| Formula | Space group | Functional | Electronic permittivity by r2SCAN |
|---|---|---|---|
| Cs2LiIr(CN)6 | Fm-3m | r2SCAN | 2.60 |
| YTaO4 | I41/amd | r2SCAN | 3.64 |